Q: What does r²SCAN+rVV10 give for perovskite CaTiO3 with 1 Bi for Ca and 1 Na for Ca in 8 formula units (lowest arrangement found, stress-free, space group Pm, pseudocubic axes a ≤ b ≤ c) (remark: not checked against measurements; the perovskite cell's tilts and polarity may come from its cation order)?
A: The mean bond angle at the anions that join octahedra is 154.3 degrees and the largest deviation of a cell angle from 90° is 1.0 degrees.